Simulation summary

1. CCHCHCCCH2CH2CO* → CCH2CH2CO* + CCHCHC* on Ru(0001): RPBE//rev-vdW-DF2 (remark: not checked against measurements) reaction energy (each species adsorbed separately) -0.73 eV